With PBEsol, we obtain for the Bi_Te defect (site 2 of 3) in trigonal Cd5ZnSe3Te3 (No. 156) (1-in-9 replacement) (remark: doubtful) a total spin magnetic moment of the cell of 0.367 μ_B and a largest atomic spin magnetic moment of 0.060 μ_B.
With vdW-DF-C09, we obtain for the Cu_i^{0} defect in monoclinic ordered Hf0.5Zr0.5SnS4 (No. 10) (24 atoms per supercell) (remark: doubtful) a total spin magnetic moment of the cell of 0.266 μ_B and a largest atomic spin magnetic moment of 0.035 μ_B.
With MGGAC, we obtain for Sn substituting for Nb in palmierite-type Ba3Nb2O8 (R-3m) (1 in 4) a total spin magnetic moment of the cell of 1.032 μ_B and a largest atomic spin magnetic moment of 0.260 μ_B.
Calculations on O substituting for Cl (1-fold site) in PtTeCl2 (P21/m) (1 in 16) with rVV10 (remark: doubtful: the moment doesn't fit the electron count, so bands are partly filled on this k-mesh) yield a total spin magnetic moment of the cell of 0.828 μ_B and a largest atomic spin magnetic moment of 0.142 μ_B.
Calculations on the N_O defect in cubic Ba2TiPbO6 (barium titanium lead oxide) (No. 225) (1-in-18 replacement) with r2SCAN yield a total spin magnetic moment of the cell of 1.001 μ_B and a largest atomic spin magnetic moment of 0.611 μ_B.
Calculations on P substituting for S in MgS (P42/mnm) (1 in 16) with r2SCAN+rVV10 yield a total spin magnetic moment of the cell of 0.999 μ_B and a largest atomic spin magnetic moment of 0.331 μ_B.
With LDA+U, we obtain for the O_i^{0} defect in trigonal SrMnTeO6 (No. 149) (27 atoms per supercell) a total spin magnetic moment of the cell of 8.999 μ_B and a largest atomic spin magnetic moment of 3.085 μ_B.
Calculations on the Te_Cd^{0} defect (site 3 of 4) in monoclinic ordered CdSe0.75Te0.25 (No. 6) (32 atoms per supercell) with TASK yield a total spin magnetic moment of the cell of 2 μ_B and a largest atomic spin magnetic moment of 0.524 μ_B.
With PBEsol, we obtain for the Li_Ca defect in monoclinic CaV2O5 (calcium vanadium oxide) (No. 11) (1-in-4 replacement) (remark: doubtful: it relaxed to a cell whose proportions differ from the given one's by over 8%) a total spin magnetic moment of the cell of 0.000 μ_B and a largest atomic spin magnetic moment of 0.672 μ_B.
With r2SCAN+D3(BJ)-ATM, we obtain for the As_Se defect in tetragonal AgIn5S4Se4 (No. 111) (1-in-8 replacement) (remark: doubtful: the k-mesh, or the interpolation on it, may be too coarse) a total spin magnetic moment of the cell of 0.193 μ_B and a largest atomic spin magnetic moment of 0.087 μ_B.
Calculations on Y substituting for Ba (site 2 of 2) in Ba3FeSn2O9 (P-3m1) (1 in 9) with HISS yield a total spin magnetic moment of the cell of 13 μ_B and a largest atomic spin magnetic moment of 4.193 μ_B.
With PBEsol, we obtain for the Sn_Nb defect in tetragonal NbPO5 (No. 129) (1-in-4 replacement) a total spin magnetic moment of the cell of 0.927 μ_B and a largest atomic spin magnetic moment of 0.309 μ_B.
With r2SCAN, we obtain for the Bi_Ca defect in monoclinic LiCaAlN2 (lithium calcium aluminum nitride) (No. 14) (1-in-8 replacement) a total spin magnetic moment of the cell of 1 μ_B and a largest atomic spin magnetic moment of 0.119 μ_B.
With PBEsol, we obtain for the H_i^{0} defect in rhombohedral ordered Ba0.5Ca0.5RuO4 (No. 148) (36 atoms per supercell) (remark: doubtful) a total spin magnetic moment of the cell of 7 μ_B and a largest atomic spin magnetic moment of 0.850 μ_B.
Calculations on the Ru_Mg defect in orthorhombic MgVO3 (magnesium vanadium oxide) (No. 63) (1-in-6 replacement) with r2SCAN yield a total spin magnetic moment of the cell of 6 μ_B and a largest atomic spin magnetic moment of 0.855 μ_B.
Calculations on Hf substituting for Gd in GdCu4In (F-43m) (1 in 4) with PBEsol (remark: doubtful) yield a total spin magnetic moment of the cell of 21.18 μ_B and a largest atomic spin magnetic moment of 6.800 μ_B.
Calculations on the Cl_i^{0} defect in trigonal CsMnBiCl6 (cesium manganese bismuth chloride) (No. 149) (27 atoms per supercell) with rSCAN yield a total spin magnetic moment of the cell of 14 μ_B and a largest atomic spin magnetic moment of 4.521 μ_B.
Calculations on Fe substituting for Pd in PtPd6Ag (Fm-3m) (1 in 24) with r2SCAN (remark: doubtful) yield a total spin magnetic moment of the cell of 12.31 μ_B.
Calculations on the Mo_V^{0} defect in rhombohedral VMoF6 (vanadium molybdenum fluoride) (No. 148) (32 atoms per supercell) with PBEsol+U yield a total spin magnetic moment of the cell of 21 μ_B and a largest atomic spin magnetic moment of 2.557 μ_B.
With r2SCAN, we obtain for the N_O defect in rhombohedral CdCoC2O6 (No. 148) (1-in-24 replacement) a total spin magnetic moment of the cell of 13 μ_B and a largest atomic spin magnetic moment of 2.800 μ_B.
With B1WC, we obtain for the V_Ge^{0} defect (site 1 of 2) in 4H-GeC (No. 186) (32 atoms per supercell) (remark: doubtful) a total spin magnetic moment of the cell of 0.500 μ_B and a largest atomic spin magnetic moment of 0.341 μ_B.
With LDA, we obtain for the V_Rh^{0} defect (next to 2 Ni and 10 Rh) in cubic intermetallic Rh7Ni (No. 225) (32 atoms per supercell) (remark: doubtful: the smearing may have much effect on the result) a total spin magnetic moment of the cell of 0.001 μ_B and a largest atomic spin magnetic moment of 0.003 μ_B.
With PBEsol, we obtain for the C_N defect (site 2 of 6) in trigonal InAl5N6 (indium aluminum nitride) (No. 156) (16.7% C doping) (remark: doubtful) a total spin magnetic moment of the cell of 0.117 μ_B and a largest atomic spin magnetic moment of 0.056 μ_B.
Calculations on a neutral C interstitial in SnGe2C (P-6m2) (32-atom cell) with r2SCAN (remark: doubtful: the moment doesn't fit the electron count, so bands are partly filled on this k-mesh) yield a total spin magnetic moment of the cell of 0.912 μ_B and a largest atomic spin magnetic moment of 0.214 μ_B.
With LDA, we obtain for the Pd_Ge defect in spinel Mg2GeO4 (1-in-8 replacement) a total spin magnetic moment of the cell of 1.999 μ_B and a largest atomic spin magnetic moment of 0.967 μ_B.
Calculations on the V_As^{0} defect in tetragonal KCaAs (potassium calcium arsenide) (No. 129) (24 atoms per supercell) with AM05 yield a total spin magnetic moment of the cell of 1 μ_B and a largest atomic spin magnetic moment of 0.133 μ_B.
With r2SCAN+D3(BJ), we obtain for the V_Br^{0} defect in monoclinic AlBrI2 (No. 8) (36 atoms per supercell) a total spin magnetic moment of the cell of 1 μ_B and a largest atomic spin magnetic moment of 0.324 μ_B.
Calculations on the Zn_Cu defect in CuMoO4-III (No. 2) (1-in-4 replacement) with r2SCAN+rVV10 (remark: not the ground state) yield a total spin magnetic moment of the cell of 3 μ_B and a largest atomic spin magnetic moment of 0.690 μ_B.
With r2SCAN, we obtain for a neutral Y vacancy in a sheet of YSiTe3 (40-atom cell) a total spin magnetic moment of the cell of 3 μ_B and a largest atomic spin magnetic moment of 0.204 μ_B.
Calculations on Ga substituting for Co in Co2CuAl2 (R-3m) (1 in 14) with SOGGA (remark: doubtful) yield a total spin magnetic moment of the cell of 14.12 μ_B.
Calculations on the In_Si defect in trigonal ordered Mg1.5Zn0.5SiO4 (No. 164) (1-in-6 replacement) with PBEsol+D3 yield a total spin magnetic moment of the cell of 0.992 μ_B and a largest atomic spin magnetic moment of 0.138 μ_B.
Calculations on the Cs_Ba defect (6-fold site) in β-Ba2TiO4 (1-in-8 replacement) with TASK yield a total spin magnetic moment of the cell of 1 μ_B and a largest atomic spin magnetic moment of 0.451 μ_B.